Simulation summary

- cubic Pb2AlNbO6 (Fm-3m): SevenNet-l3i5 (machine-learned potential) longitudinal speed of sound in a polycrystal 5.718 km/s, transverse speed of sound in a polycrystal 3.059 km/s, elastic Debye temperature 438.1 K
- orthorhombic Y2Ni4Ge2SbAs (Amm2): DFT-LDA density of states within about 0.4 eV of the Fermi level 0.497 states/eV per atom, energy of mixing from YNi2GeAs and YNi2GeSb in the I4mm structure 1.296 meV/atom
- LaYTl2Te4 (P2/m): r²SCAN volume 36.7 Å³/atom
- tetragonal SrCa2Al (P4mm): GGA-PBEsol resistivity at 300 K 36.7 μΩ cm
- B19 MoPt, under +1.2% shear between [010] and [001]: GGA-PBEsol density of states within about 0.2 eV of the Fermi level 0.736 states/eV per atom, mean Fermi velocity 3.721 10⁵ m/s, energy relative to the unstrained cell 0.950 meV/atom, shear stress 1.694 GPa
- monoclinic GaAl5P5As (Cm), biaxial ε∥ = -2%, (001) plane: HISS computed band gap 2.19 eV
- monoclinic Au2Al (P21/m): N12 volume 16.8 Å³/atom
- rhombohedral ScCd2BiO6 (R3): r²SCAN (remark: without LO-TO splitting) highest zone-center phonon 654 cm-1
- tetragonal AgHg2AlS4 (I-42m): LDA+U computed smallest direct gap 0.349 eV
- trigonal K3HCl2 (P-3m1), under uniaxial strain of +1.5% in the [11-20] direction, other dimensions fixed: r²SCAN mean distance to the nearest neighbour 3.029 Å, shortest distance from Cl to its first shell of neighbours 3.122 Å, longest distance from Cl to its first shell of neighbours 3.134 Å
- orthorhombic Li2SiSe3 (Imm2): GGA-PBEsol (remark: without LO-TO splitting) highest zone-center phonon 474 cm-1
- Ta3AlC (Cmcm), on the lattice of Ta3GaC: GGA-PBEsol lowest optical phonon at the zone centre (negative if imaginary) 95.61 cm⁻¹
- MgGe3S2Se2 (R-3m): HISS computed smallest direct gap 0.996 eV, hole mass (harmonic mean over directions) 0.170 m_e
- tetragonal BeGaAlTe4 (I-4), biaxial ε∥ = +1.6%, (001) plane: PET-MAD-S 1.6+D3(BJ) (machine-learned potential) lowest optical phonon at the zone centre (negative if imaginary) 73.99 cm⁻¹
- MnPt2Ni9 (P-3m1): r²SCAN magnetic moment 0.97 μB/atom
- orthorhombic MgPt2In (Pmm2): r²SCAN volume 16.7 Å³/atom
- orthorhombic GaAl4As5 (Imm2): r²SCAN+D4 (remark: doubtful) electron effective mass 0.32 m_e
- Fe3Ni4Ga (P4/mmm): SevenNet-0 (machine-learned potential) lowest optical phonon at the zone centre (negative if imaginary) 119.1 cm⁻¹
- cubic FrCsPb2F6 (Fm-3m), (111) biaxial strain, ε∥ = -2.4%, ε⊥ = 0: PET-MAD-S 1.6 (machine-learned potential) lowest optical phonon at the zone centre (negative if imaginary) -67.93 cm⁻¹
- orthorhombic Si5C3 (Amm2), external pressure of 4 GPa: MACE-MPA-0 (machine-learned potential) volume 12.2 Å³/atom
- vacancy-ordered double perovskite cesium hexaiodotellurate(IV): LDA (VWN) computed smallest direct gap 1.553 eV
- TiZn2 (P-3m1): r²SCAN density 6.729 g/cm³, mean distance to the nearest neighbour 2.641 Å, lattice constant a 4.320 Å, lattice constant c 5.456 Å, mean distance from the Ti site to its 14 nearest neighbours 2.856 Å
- hexagonal LaNiZn4 (P-6m2): WC density of states within about 0.2 eV of the Fermi level 0.585 states/eV per atom
- orthorhombic sodium tetraselenophosphate (Pmn21), cell parameters taken from Ag3PSe4: HSEsol computed band gap 2.33 eV